Simulation summary

Within PBEsol, the (110) surface plane of iron monosilicide in No. 221 (slab thickness = 9.7 Å) is found to have a surface energy γ of 2.04 J/m². Within r2SCAN+rVV10, a Co_B center in c-boron nitride (3.7% Co-doped) is found to have a net spin magnetization integrated over the cell of 2 Bohr magnetons and a maximum site-projected spin moment of 1.483 Bohr magnetons. Within LDA, a Br_N center in Al6C3N2 in No. 166 (1-in-8 replacement) (remark: doubtful: it includes the strain energy of another functional's geometry) is found to have a substitutional energy of 5.26 eV. Within BLYP, an In_Pb center (next to 2 S and 4 Te) in Pb6SSeTe4 in No. 1 (1-in-18 replacement) is found to have a theoretical highest occupied to lowest unoccupied eigenvalue gap of 0.000 eV. A Fe_Co center in Al9Co2Sr in No. 191 (1-in-4 replacement) was studied in r2SCAN+rVV10, where its electronic DOS in a window of about ±0.4 eV centered on the Fermi energy equals 0.260 states/eV per atom. Within PBEsol, a B_C center (next to 6 Nb) in AsCNbTi in No. 164 (1-in-8 replacement) is found to have a substitutional energy of 0.16 eV. Al3Ca3Ge2Zn in No. 189 was studied in PBEsol, where its lowest zone-center optical phonon frequency (negative if imaginary) equals 113.3 cm⁻¹. Within HSE06, an Al_Si center (site 4 of 5) in ordered Ge0.125Si0.875 in No. 51 (1-in-28 replacement) is found to have a theoretical largest Eg near the Fermi energy of 0.770 eV and a theoretical highest occupied to lowest unoccupied eigenvalue gap of 0.000 eV. Within LDA, the (100) surface plane of Cd4PbTe5 in No. 44 (slab thickness = 6.9 Å) (remark: doubtful: it includes the strain energy of another functional's geometry) is found to have a surface energy γ of 0.32 J/m². Within WC, Cd substituting for Hf in tetragonal SrHfO3 in I4/mcm (1 in 6) is found to have a net spin magnetization integrated over the cell of 2 Bohr magnetons and a maximum site-projected spin moment of 0.338 Bohr magnetons. HgINO3 in No. 62 was studied in rVV10, where its harmonic average of the effective mass of holes over crystal directions equals 3.195 m₀. An In_Si center in Ge5Si in No. 157 (1-in-6 replacement) was studied in OFR2 (remark: doubtful: it includes the strain energy of another functional's geometry), where its substitutional energy equals 0.52 eV. A P_O center (4-fold site) in CaIrO3-type magnesium metagermanate (1-in-18 replacement) was studied in PBEsol (remark: doubtful), where its net spin magnetization integrated over the cell equals 1 Bohr magnetons and its maximum site-projected spin moment equals 0.360 Bohr magnetons. The (100) surface plane of InNTi3 in No. 12 (slab thickness = 17.7 Å) was studied in WC (remark: doubtful: it includes the strain energy of another functional's geometry), where its surface energy γ equals 1.81 J/m². Within r²SCAN, the (100) surface plane of BaPZn in No. 12 (slab thickness = 11.4 Å) is found to have a surface energy γ of 0.72 J/m². The (100) surface plane of NbSi6TaW in No. 42 (slab thickness = 6.9 Å) was studied in MACE-MPA-0 (machine-learned potential), where its surface energy γ equals 1.79 J/m².